Calculated properties

Ba2ZnF6 [P-3m1], -0.75% uniaxial strain along [0001] by DFT (LDA) -> energy difference ΔE with respect to the unstrained lattice 0.258 meV/atom, uniaxial tensile stress (negative in compression) -0.833 GPa
lithium cesium sulfate [F-43m, no. 216] by DFT-PBEsol -> electron band mass 0.58 mₑ